An ordered monolayer of the carboxylic acid C7HF5O2 (R-COOH → RCOO* + ½ H2, R = pentafluorophenyl) on bare Au(111) was studied in rev-vdW-DF2 (remark: not checked against measurements; without the herringbone reconstruction; a small difference, which magnifies errors), where its differential reaction energy per molecule from 2.75 to 3.43 molecules/nm² (negative = favorable) equals -0.8 eV and its differential reaction energy per molecule from 3.43 to 3.92 molecules/nm² (negative = favorable) equals -0.8 eV.
Within BEEF-vdW on rev-vdW-DF2 geometries, an ordered monolayer of the phosphonic acid C11H26NO3P (R-PO(OH)2 → RPO3H* + ½ H2, R = 11-aminoundecyl) on (110) face of bare tungsten (remark: not checked against measurements; a small difference, which magnifies errors) is found to have a differential reaction energy per molecule from 3.54 to 4.04 molecules/nm² (negative = favorable) of -3.2 eV and a differential reaction energy per molecule from 4.04 to 4.72 molecules/nm² (negative = favorable) of -3.8 eV.
An ordered monolayer of the carboxylic acid C13H23F3O2 (R-COOH → RCOO* + H*, R = 12,12,12-trifluorododecyl, H* on a surface anion) on uncovered (110) surface of SnO2 with the rutile structure was studied in rev-vdW-DF2 (remark: not checked against measurements; sensitive to the slab's thickness; a small difference, which magnifies errors), where its differential reaction energy per molecule from 2.33 to 3.11 molecules/nm² (negative = favorable) equals -2.7 eV.
An ordered monolayer of the sulfonic acid C12H26O3S (R-SO3H → RSO3* + H*, R = dodecyl, H* on a surface anion) on bare rutile TiO2(110) was studied in r2SCAN+rVV10 on rev-vdW-DF2 geometries (remark: not checked against measurements; sensitive to the slab's thickness; a small difference, which magnifies errors), where its differential reaction energy per molecule from 2.61 to 3.49 molecules/nm² (negative = favorable) equals -2.5 eV.
Within optB88-vdW on rev-vdW-DF2 geometries, an ordered monolayer of the phosphonic acid C12H27O3P (R-PO(OH)2 → RPO3H* + ½ H2, R = dodecyl) on bare θ-TaN(0001), ending in Ta (remark: not checked against measurements; the uncoated surface has a lower, rebuilt form; a small difference, which magnifies errors; at one density or more, a head's P has sunk onto the metal, so it's no plain phosphonate; at one density or more, a packing with broken molecules is lower, so the layer may not last; at one density or more, a proton has passed between the heads, so the equation gives their average form) is found to have a differential reaction energy per molecule from 3.84 to 4.48 molecules/nm² (negative = favorable) of -3.8 eV.
Within r2SCAN+rVV10 on rev-vdW-DF2 geometries, an ordered monolayer of the aminosilane C10H17NSi (O-H* + R-SiMe2(NMe2) → O-SiMe2R* + HNMe2, R = phenyl) on hydroxylated wurtzite ZnO(0001), with 5.6 bridging OH per nm² (remark: not checked against measurements; the polar slab has an unscreened field; a small difference, which magnifies errors; at one density or more, includes a rearrangement of the surface) is found to have a differential reaction energy per molecule from 2.22 to 2.77 molecules/nm² (negative = favorable) of -0.5 eV.
An ordered monolayer of the phosphonic acid C4H11O3P (R-PO(OH)2 → RPO3H* + H*, R = butyl, H* on a surface anion) on unfunctionalized RuO2(110) was studied in rev-vdW-DF2 (remark: not checked against measurements; r2SCAN+rVV10's magnetism here may be an artefact; a small difference, which magnifies errors; at one density or more, not every molecule is bonded to the surface; at one density or more, a proton has passed between the heads, so the equation gives their average form; at one density or more, without spin, though the layer may be magnetic), where its differential reaction energy per molecule from 3.40 to 5.10 molecules/nm² (negative = favorable) equals -1.4 eV.
Within r2SCAN+rVV10 on rev-vdW-DF2 geometries, an ordered monolayer of the thiol C6H5F9S (R-SH → RS* + ½ H2, R = 1H,1H,2H,2H-perfluorohexyl) on (111) face of bare iridium (remark: not checked against measurements; a thicker slab probably binds a little more strongly; a small difference, which magnifies errors) is found to have a differential reaction energy per molecule from 2.24 to 2.62 molecules/nm² (negative = favorable) of -2.6 eV and a differential reaction energy per molecule from 2.62 to 3.14 molecules/nm² (negative = favorable) of -2.3 eV.
Within r2SCAN+rVV10 on rev-vdW-DF2 geometries, an ordered monolayer of the carboxylic acid C7HF5O2 (R-COOH → RCOO* + H*, R = pentafluorophenyl, H* on a surface anion) on unfunctionalized GaN(10-10) (remark: not checked against measurements; a small difference, which magnifies errors) is found to have a differential reaction energy per molecule from 2.43 to 3.04 molecules/nm² (negative = favorable) of -4.2 eV and a differential reaction energy per molecule from 3.04 to 4.06 molecules/nm² (negative = favorable) of -3.1 eV.
An ordered monolayer of the phosphonic acid C12H27O3P (R-PO(OH)2 → RPO3H* + ½ H2, R = dodecyl) on bare CoSi2(111), ending in a Si-Co-Si trilayer was studied in r2SCAN+rVV10 on rev-vdW-DF2 geometries (remark: not checked against measurements; a small difference, which magnifies errors; at one density or more, a proton has passed between the heads, so the equation gives their average form; at one density or more, includes a rearrangement of the surface), where its differential reaction energy per molecule from 3.28 to 4.10 molecules/nm² (negative = favorable) equals -4.6 eV.
Within BEEF-vdW on rev-vdW-DF2 geometries, an ordered monolayer of the thiol C6H5F9S (R-SH → RS* + H*, R = 1H,1H,2H,2H-perfluorohexyl, H* on a surface anion) on unfunctionalized AlN(10-10) (remark: not checked against measurements; a small difference, which magnifies errors) is found to have a differential reaction energy per molecule from 2.16 to 2.59 molecules/nm² (negative = favorable) of -3.0 eV and a differential reaction energy per molecule from 2.59 to 3.24 molecules/nm² (negative = favorable) of -4.0 eV.
An ordered monolayer of the alcohol C8H18O (R-OH → RO* + ½ H2, R = octyl) on bare RuAl(110) was studied in optB88-vdW on rev-vdW-DF2 geometries (remark: not checked against measurements; r2SCAN+rVV10's magnetism here may be an artefact; a small difference, which magnifies errors), where its differential reaction energy per molecule from 3.19 to 3.99 molecules/nm² (negative = favorable) equals -2.2 eV and its differential reaction energy per molecule from 3.99 to 5.32 molecules/nm² (negative = favorable) equals -1.9 eV.
An ordered monolayer of the thiol C10H5F17S (R-SH → RS* + H*, R = 1H,1H,2H,2H-perfluorodecyl, H* on a surface anion) on bare tetragonal SrTiO3(001), SrO-ended was studied in BEEF-vdW on rev-vdW-DF2 geometries (remark: not checked against measurements; a small difference, which magnifies errors), where its differential reaction energy per molecule from 1.65 to 2.20 molecules/nm² (negative = favorable) equals -2.1 eV and its differential reaction energy per molecule from 2.20 to 3.30 molecules/nm² (negative = favorable) equals -1.5 eV.
Within r2SCAN+rVV10 on rev-vdW-DF2 geometries, an ordered monolayer of the amine C6H7N (R-NH2 → RNH2*, R = phenyl) on (111) face of bare palladium (remark: not checked against measurements; r2SCAN+rVV10's magnetism here may be an artefact; a small difference, which magnifies errors; at one density or more, not every molecule is bonded to the surface; at one density or more, without spin, though the layer may be magnetic) is found to have a differential reaction energy per molecule from 4.36 to 5.09 molecules/nm² (negative = favorable) of -0.5 eV.